Crystal & System & Theory & Remark & Result \\
\hline
Mo self-diffusion along the coincidence interface of Mo(110) with bcc Ta(110) & CSL-type match of 9:8 surface cells, in-plane rotation 19.5°, Ta strain 1.1% and 1.1% & DFT-r2SCAN & this method missed its lab check; an idealized interface; metastable, as the host can rebuild around the defect; the defect probably lies lower away from the interface; an atom of the conductor has entered the other material & migration barrier of the Mo self-interstitial (along [-111]) 0.21 eV; migration barrier of the Mo self-interstitial (along [1-12]) 0.21 eV \\
self-diffusion in bulk Mo & - & RPBE+D4 & the same calculation in r2SCAN missed its lab check & migration barrier of the Mo self-interstitial -0.01 eV \\